DFT results

perovskite KTaO3, (001) film at +1% biaxial strain, space group Amm2; r²SCAN+rVV10 (remark: not checked against measurements); normalised weight w_O at the valence band edge 1; normalized projection of the CBM onto Ta atoms 0.93; normalized projection of the CBM onto O atoms 0.05
rutile TiO2 with 2 Al for Ti and 1 O vacancy in 8 formula units, lowest arrangement found, (101) film strained 50% of the way to the lattice of IrO2, space group P1; r²SCAN+rVV10 (remark: not checked against measurements); normalised weight w_O at the valence band edge 0.98; normalized projection of the CBM onto Ti atoms 0.89; normalized projection of the CBM onto O atoms 0.09
TiO2:Zr (rutile, 1 Zr_Ti in 8 f.u.), (110) film at -2% biaxial strain, space group Imm2; r²SCAN+rVV10 (remark: not checked against measurements; for one orientation of the dopants); normalised weight w_O at the valence band edge 0.97; normalized projection of the CBM onto Ti atoms 0.92; normalized projection of the CBM onto O atoms 0.07
anatase-phase TiO2, (100) film, +3% epitaxial strain, Imma phase; r²SCAN+rVV10 (remark: not checked against measurements); normalised weight w_O at the valence band edge 0.97; normalized projection of the CBM onto Ti atoms 0.98
perovskite CaTiO3 with 5 Zr for Ti in 8 formula units, one quasi-random cell, stress-free, space group P1; r²SCAN+rVV10 (remark: not checked against measurements); normalised weight w_O at the valence band edge 0.96; normalized projection of the CBM onto Ti atoms 0.83; normalized projection of the CBM onto O atoms 0.08; normalized projection of the CBM onto Zr atoms 0.07
Sr4Ti3O10 member of the Ruddlesden-Popper homologous series, (001) film at -2% biaxial strain, space group Cmce; r²SCAN+rVV10 (remark: not checked against measurements); normalised weight w_O at the valence band edge 0.97; normalized projection of the CBM onto Ti atoms 0.95
perovskite CaTiO3 with 1 Ti substituting for Ca and 1 Ca vacancy per 8 formula units, lowest-energy configuration found, zero stress, space group Pmm2; r²SCAN+rVV10 (remark: not checked against measurements); normalised weight w_O at the valence band edge 0.96; normalized projection of the CBM onto Ti atoms 0.94
anatase TiO2 supercell of 16 formula units with 1 Ti replaced by Sr and 1 O vacancy, most stable configuration found, stress-free, Pm symmetry; r²SCAN+rVV10 (remark: not checked against measurements); normalised weight w_O at the valence band edge 0.91; normalised weight w_Ti at the valence band edge 0.07; normalized projection of the CBM onto Ti atoms 0.97
a (110) superlattice of rock-salt MgO and CaO, 1 and 1 cation planes in turn, stress-free, space group P4/mmm; r²SCAN+rVV10 (remark: not checked against measurements); normalised weight w_O at the valence band edge 0.97; normalized projection of the CBM onto Mg atoms 0.44; normalized projection of the CBM onto O atoms 0.37; normalized projection of the CBM onto Ca atoms 0.18
rutile TiO2 supercell (8 formula units) containing 1 interstitial H plus 1 Er substituting for Ti, energetically preferred among sampled configurations, mechanically free, P1 structure; r²SCAN+rVV10 (remark: not checked against measurements; 4f levels left out); normalised weight w_O at the valence band edge 0.97; normalized projection of the CBM onto Ti atoms 0.95; normalized projection of the CBM onto O atoms 0.05
BaTiO3 (perovskite, 8 f.u. cell, 5 Ca in place of Ba), one quasi-random cell, stress-free, space group Pmm2; r²SCAN+rVV10 (remark: not checked against measurements); normalised weight w_O at the valence band edge 0.99; normalized projection of the CBM onto Ti atoms 0.95
perovskite BaTiO3, (110) film clamped to the lattice of SrRuO3, space group Amm2; r²SCAN+rVV10 (remark: not checked against measurements); normalised weight w_O at the valence band edge 0.99; normalized projection of the CBM onto Ti atoms 0.93; normalized projection of the CBM onto O atoms 0.05
rutile-type TiO2 with 1 Al and 1 Ta substituted on the Ti sublattice per 16-formula-unit cell, lowest arrangement found, stress-free, space group Fmmm; r²SCAN+rVV10 (remark: not checked against measurements); normalised weight w_O at the valence band edge 0.98; normalized projection of the CBM onto Ti atoms 0.95
TiO2 in the rutile structure, (101) film retaining 25% of the pseudomorphic strain on WO2, P1 structure; r²SCAN+rVV10 (remark: not checked against measurements; its symmetry isn't settled); normalised weight w_O at the valence band edge 0.96; normalized projection of the CBM onto Ti atoms 0.96
rutile TiO2 with 1 Ga for Ti and 1 interstitial H in 8 formula units, lowest arrangement found, stress-free, space group P1; r²SCAN+rVV10 (remark: not checked against measurements); normalised weight w_O at the valence band edge 0.97; normalized projection of the CBM onto Ti atoms 0.93; normalized projection of the CBM onto O atoms 0.06
Ruddlesden-Popper Ba3Hf2O7, (001) film at 0% biaxial strain, space group I4/mmm; r²SCAN+rVV10 (remark: not checked against measurements); normalised weight w_O at the valence band edge 0.99; normalized projection of the CBM onto Hf atoms 0.64; normalized projection of the CBM onto Ba atoms 0.29; normalized projection of the CBM onto O atoms 0.06
Sr5Ti4O13 member of the Ruddlesden-Popper homologous series, (001) film at +3% biaxial strain, space group Cmc21; r²SCAN+rVV10 (remark: not checked against measurements); normalised weight w_O at the valence band edge 0.98; normalized projection of the CBM onto Ti atoms 0.88; normalized projection of the CBM onto O atoms 0.09
rutile TiO2 codoped with 1 W_Ti and 2 N_O per 8 f.u., lowest-energy config. found, stress = 0, SG Cm; r²SCAN+rVV10 (remark: not checked against measurements); normalised weight w_O at the valence band edge 0.76; normalised weight w_N at the valence band edge 0.15; normalised weight w_Ti at the valence band edge 0.05; normalized projection of the CBM onto Ti atoms 0.87; normalized projection of the CBM onto W atoms 0.08
a (001) superlattice of rutile TiO2 and HfO2, 1 and 3 cation planes in turn, stress-free, space group Cmmm; r²SCAN+rVV10 (remark: not checked against measurements); normalised weight w_O at the valence band edge 0.99; normalized projection of the CBM onto Ti atoms 0.76; normalized projection of the CBM onto Hf atoms 0.17; normalized projection of the CBM onto O atoms 0.07
KNbO3 crystallized in a perovskite lattice, (001) layer biaxially strained by -2%, P4mm space group; r²SCAN+rVV10 (remark: not checked against measurements); normalised weight w_O at the valence band edge 1; normalized projection of the CBM onto Nb atoms 0.95
Y-doped rutile TiO2 with 2 Y replacing Ti and 1 O vacancy per 8 formula units, lowest-energy atomic arrangement found, Imm2 after optimization at zero stress; r²SCAN+rVV10 (remark: not checked against measurements); normalised weight w_O at the valence band edge 0.99; normalized projection of the CBM onto Ti atoms 0.93; normalized projection of the CBM onto O atoms 0.06
TiO2:Hf (rutile, 1 Hf_Ti in 8 f.u.), Cm phase under (110) epitaxial strain to match MoO2; r²SCAN+rVV10 (remark: not checked against measurements; for one orientation of the dopants); normalised weight w_O at the valence band edge 0.93; normalised weight w_Ti at the valence band edge 0.06; normalized projection of the CBM onto Ti atoms 0.87; normalized projection of the CBM onto O atoms 0.08; normalized projection of the CBM onto Hf atoms 0.05
perovskite-type BaTiO3 with 1 Ti atom and 2 O atoms removed from a cell of 8 formula units, lowest-energy config. found, stress = 0, SG Cm; r²SCAN+rVV10 (remark: not checked against measurements); normalised weight w_O at the valence band edge 0.91; normalised weight w_Ti at the valence band edge 0.08; normalized projection of the CBM onto Ti atoms 0.95
Be-doped rock-salt MgO (1 Be replacing Mg in 16 formula units), Cm-symmetry film with +1% equibiaxial strain in the (001) plane; r²SCAN+rVV10 (remark: not checked against measurements); normalised weight w_O at the valence band edge 0.98; normalized projection of the CBM onto O atoms 0.50; normalized projection of the CBM onto Mg atoms 0.43; normalized projection of the CBM onto Be atoms 0.07
perovskite BaTiO3, (001) film at 0% biaxial strain, space group R3m; r²SCAN+rVV10 (remark: not checked against measurements); normalised weight w_O at the valence band edge 0.99; normalized projection of the CBM onto Ti atoms 0.89; normalized projection of the CBM onto O atoms 0.09
anatase TiO2 with 4 Ge for Ti in 8 formula units, one quasi-random cell, stress-free, space group P2221; r²SCAN+rVV10 (remark: not checked against measurements); normalised weight w_O at the valence band edge 0.98; normalized projection of the CBM onto Ti atoms 0.98
La-doped anatase TiO2 with 1 La on the Ti sublattice and 1 H at interstitial sites per 16 f.u., most stable configuration found, stress-free, Pm symmetry; r²SCAN+rVV10 (remark: not checked against measurements); normalised weight w_O at the valence band edge 0.96; normalized projection of the CBM onto Ti atoms 0.96
PbTiO3 crystallized in a perovskite lattice, (001) film at +1% biaxial strain, space group Amm2; r²SCAN+rVV10 (remark: not checked against measurements); normalised weight w_O at the valence band edge 0.66; normalised weight w_Pb at the valence band edge 0.33; normalized projection of the CBM onto Ti atoms 0.92; normalized projection of the CBM onto O atoms 0.07
a (100) superlattice of rutile TiO2 and SiO2, 2 and 1 cation planes in turn, stress-free, space group Pnnm; r²SCAN+rVV10 (remark: not checked against measurements); normalised weight w_O at the valence band edge 0.99; normalized projection of the CBM onto Ti atoms 0.88; normalized projection of the CBM onto O atoms 0.09
rutile TiO2 supercell (8 formula units) containing 2 interstitial Li plus 2 Y substituting for Ti, lowest arrangement found, stress-free, space group Ima2; r²SCAN+rVV10 (remark: not checked against measurements); normalised weight w_O at the valence band edge 0.98; normalized projection of the CBM onto Ti atoms 0.93; normalized projection of the CBM onto O atoms 0.05
LaScO3 crystallized in a perovskite lattice, Pnma phase, (110) film biaxially strained by -2%; r²SCAN+rVV10 (remark: not checked against measurements); normalised weight w_O at the valence band edge 0.96; normalized projection of the CBM onto Sc atoms 0.58; normalized projection of the CBM onto La atoms 0.38
a (111) superlattice of perovskite SrTiO3 and SrZrO3, 1 and 3 cation planes in turn, stress-free, space group P21/c; r²SCAN+rVV10 (remark: not checked against measurements); normalised weight w_O at the valence band edge 0.96; normalized projection of the CBM onto Ti atoms 0.70; normalized projection of the CBM onto Zr atoms 0.20; normalized projection of the CBM onto O atoms 0.06